r2SCAN meta-GGA run on Ge (germanium), Va_Ge-Hᵢ, using measured cell parameters, net charge -3 finished: Bader charge of Ge (one atom 2.1 Å from the defect's centre) = 0.25 e, Bader charge of Ge (one atom 2.2 Å from the defect's centre) = 0.10 e, Bader charge of Ge (mean over 2 atoms 2.3 Å from the defect's centre) = 0.08 e, Bader charge of Ge (mean over 3 atoms 3.6 Å from the defect's centre) = -0.02 e, Bader charge of Ge (mean over 6 atoms 3.9 Å from the defect's centre) = -0.02 e, Bader charge of Ge (one atom 4.3 Å from the defect's centre) = -0.04 e